Crystal, Space group, System, Theory, Remark, net magnetization [Bohr magnetons per atom], experiment
LuNi7O12, Im-3, -, N12, -, 0.08, -
Ba3Mn2FeO9, P3m1, -, TM, -, 0.27, -
Ni5LiP, P4/mmm, -, r2SCAN, -, 0.16, -
AuCuFe2O4, P-6m2, on the lattice of AgCuFe2O4, SCAN+rVV10, "doubtful: a control may not isolate what it is meant to, or may not be quite as described", 1.21, -
Co3Ni2, P4/mmm, -, LDA (VWN), -, 1.24, "Co0.6Ni0.4 (alloy, Fm-3m): saturation moment per atom 1.33 μB"
VNi7, Fm-3m, -, SCAN+rVV10, doubtful, 0.31, -
Fe5CoPd2Ni2, P4/mmm, "+2% biaxial strain in the (001) plane, other dimensions held", HSE06, doubtful: it relaxed to a cell whose proportions differ from the given one's by over 8%, 2.11, -
VFe2Pt2, C2/m, +2% uniaxial strain along [010], PBEsol, doubtful, 0.88, -